crystal; case; method; remark; transition level below conduction band (+1/-1) [eV]
substitutional fluorine impurity (F_O) in low-density (5.53 g cm⁻³) amorphous InGaZnO4; threefold O site in the pristine host, with Ga at 1.81 Å, Zn at 1.92 Å and In at 2.13 Å; HISS; "a learned potential made the glass; not checked against measurements; one site in one model"; -0.02